Computed values

r²SCAN+rVV10, at 0 K, by one route predicts that TiO(OH)2 (space group Amm2) has a spontaneous polarisation of 81.4 μC/cm². PBEsol predicts that Li2IrAl (space group F-43m) has a phonon-limited resistivity at 300 K along the best direction of 6.28 μΩ cm, a ratio of the highest to the lowest resistivity by direction of 1.00, a phonon-limited resistivity at 77 K by Ziman's formula of 0.91 μΩ cm, a rise of the phonon-limited resistivity with temperature at 300 K of 0.39 % per K, a Drude lifetime of the electrons at 300 K of 18.3 fs and a plasma energy in PBEsol of 6.52 eV. AMSET without the carriers' screening of phonons (r²SCAN's bands fitted to HSE06's, with spin-orbit coupling) gives GeP2 (space group Pmc21) (temperature: 300, bands: hse06, carriers: holes, doping: 19) a rate at which polar phonons scatter holes in the pure crystal at 300 K of 9.6 per ps and a Seebeck coefficient with 10¹⁹ holes per cm³ at 300 K by AMSET of 412 μV/K. a learned potential, Reuss's bound at 300 K, on a structure that the potential relaxed and DFT didn't gives Pd5Ga3 (space group Pbam) a Reuss bulk modulus at 300 K by a learned potential of 160.2 GPa.